Computed values

1. Y₅PtTe₄ (Fmmm, #69), Lu(Y) center (next to 6 Te), 1/15 substitution: optB88-vdW density of states N(E) averaged over approximately E_F ± 0.4 eV 0.604 states/eV per atom
2. TiMo7N8 (P-6m2), C substituting for N (site 4 of 4), 3.12% C: r2SCAN meta-GGA lattice constant a 2.849 angstrom, c 22.69 angstrom, average nearest-neighbor distance at the 6-coordinate dopant site 2.136 angstrom, volume change per atom 0.261 %
3. Ag3Cu (P4/nmm), (100) surface, 8.5 Å film: HSE06 hybrid DFT (remark: doubtful: it includes the strain energy of another functional's geometry) surface energy per unit area 1.0 J m-2
4. Ba₂HgAsBi(100) slab (Cmc2₁, #36), film 4.8 angstroms in thickness: DFT (PBEsol) CBM depth below vacuum 1.9 eV
5. fergusonite LuNbO₄ (C2/c, #15), S(O) center (3-fold site), 1/16 substitution: SCAN+rVV10 (remark: doubtful: it includes the strain energy of another functional's geometry) substitutional energy 4.6 eV
6. NiAg3Cu2Al8 (Pm): HSE06 hybrid DFT density of states N(E) averaged over approximately E_F ± 0.4 eV 0.271 states/eV per atom, enthalpy of mixing ΔH_mix from the R3m end members Ag₂CuAl₄ and Ni₂CuAl₄ 13.89 meV per atom
7. CaRuSn(100) slab (P4/nmm, #129), film 6.8 angstroms in thickness: TASK density of states N(E) averaged over approximately E_F ± 0.2 eV 0.604 states/eV per atom
8. Sr₃ZnIn(001) slab (Cmcm, #63), film 8.5 angstroms in thickness: TM WF 3.0 eV